Computed values

compound; symmetry; case; experimental value; functional; remark; result
Sn2BaF5I; Pmma; sulfur substitutional on fluorine (site 3 of 3), 1 in 20; -; DFT-r2SCAN; -; energy of substitution 4.90 eV
Al5GaP4As2; P3m1; indium substitutional on gallium, 1 in 4; -; DFT-HSE06; -; "calculated largest Eg near the Fermi energy 1.691 eV; calculated energy gap between occupied and unoccupied states 1.691 eV"
ZnCd5Se5Te; P3; neutral tellurium-on-cadmium antisite (site 3 of 3), 36-atom cell, from the pure elements; -; DFT-r2SCAN; -; formation enthalpy 3.08 eV
CuAg2AsO4; P1; hydrogen substitutional on oxygen (site 3 of 4), 1 in 16; -; DFT-HSE06; doubtful: it includes the strain energy of another functional's geometry; energy of substitution 1.76 eV
BiTlLi2Cl6; R-3; neutral chlorine vacancy, 30-atom cell, from the pure elements; -; DFT-r2SCAN; -; formation enthalpy 2.94 eV
WTaS2Te2; P3m1; antimony substitutional on tellurium (site 2 of 4), 1 in 12; -; DFT-r2SCAN; doubtful: the average over energy may be far from the value at the Fermi level itself, and can even change the other way; mean density of states in a window of roughly ±0.4 eV centred on EF 0.478 states/eV per atom
NbTiZr2N4 (110); P4mm; 11.1 Å film; -; DFT-PBEsol; -; mean density of states in a window of roughly ±0.2 eV centred on EF 0.349 states/eV per atom
Pt4Pd4Zn; I4/mmm; (110) surface, 5.8 Å film; -; DFT-r2SCAN; -; vacuum work function 5.17 eV
Fe3Mg2P; R-3m; -; -; DFT (LDA); not the ground state; "mean density of states in a window of roughly ±0.4 eV centred on EF 0.857 states/eV per atom; spin polarisation near the Fermi level -18.87 %; largest single-site spin moment (m_max) 1.376 μB"
Al4CuNi2; C2/m; -; -; DFT (LDA); doubtful; mean density of states in a window of roughly ±0.4 eV centred on EF 0.304 states/eV per atom
Y3Sc3RhSi2; P-62m; -; -; optPBE-vdW; -; average volume per atom 22.6 Å3/atom
potassium hexafluoroarsenate (010); C2/m; 11.5 Å film; -; r2SCAN+D4+SOC; -; IP 10.01 eV
Al3ZnNi4 (110); P4/mmm; 6.1 Å film; -; AM05; -; mean density of states in a window of roughly ±0.2 eV centred on EF 0.467 states/eV per atom
In4IrSc5 (110); P4/mmm; 6.7 Å film; -; DFT-HSE06; -; calculated energy gap 0.00 eV
Zr5S2 (001); C2/c; 6.4 Å film; -; DFT-PBEsol; -; surface energy γ 1.74 J m⁻²
InTi3N; C2/m; lead substitutional on indium, 1 in 6; -; DFT-HSE06; -; mean density of states in a window of roughly ±0.4 eV centred on EF 0.455 states/eV per atom
cesium tetrafluoroantimonate(III); C2; -; -; DFT-PBEsol; -; E_form -2.54 eV atom⁻¹
ZnVMg6O8; P4/mmm; -; -; mBJ; -; "calculated largest Eg near the Fermi energy 2.087 eV; calculated energy gap between occupied and unoccupied states 1.523 eV"
HgCaGe; P4/nmm; -; -; LAK; -; mean density of states in a window of roughly ±0.4 eV centred on EF 0.244 states/eV per atom
CoNi; P-6m2; -; CoNi (Fm-3m): ordered moment 1.8 μB (for Co, neutron diffraction); DFT-PBEsol; -; "mean density of states in a window of roughly ±0.4 eV centred on EF 1.072 states/eV per atom; spin polarisation near the Fermi level -70.53 %; largest single-site spin moment (m_max) 1.765 μB"
AlGa3Ag4Ba2; C222; -; -; HISS; doubtful: the cells may differ in a second way, such as a distortion that only some of them made, so their differences needn't come from the stated change; mean density of states in a window of roughly ±0.4 eV centred on EF 0.493 states/eV per atom
Cu3Co11; P-6m2; -; -; DFT (LDA); -; "mean density of states in a window of roughly ±0.4 eV centred on EF 1.053 states/eV per atom; spin polarisation near the Fermi level -43.44 %; largest single-site spin moment (m_max) 1.568 μB"
Ga2Pt11CuMg2; Cm; close pair; -; DFT-HSE06; -; mean density of states in a window of roughly ±0.4 eV centred on EF 0.486 states/eV per atom
Ni5Co (001); P2/m; 18.0 Å film; -; EAM (force field); -; surface energy γ 2.22 J m⁻²